Simulation summary

Calculations on CrRh3(110) (space group Pm-3m) (terminated by half a plane of Rh, with CrRh beneath) with r²SCAN yield a work function of 4.47 eV. With r2SCAN with HSE06 band edges, we obtain for a missing O atom in Bi2ZnZrO6 (space group R3) (9b (0.1 0.73 0.28), allowed μi giving the lowest defect E_form) (remark: further charges may be stable) an energy of formation for net charge +2 with the electron chemical potential at the VBM of -3.24 eV, an energy of formation for net charge +1 with the electron chemical potential at the VBM of -0.29 eV and an energy of formation for net charge 0 with the electron chemical potential at the VBM of 2.20 eV.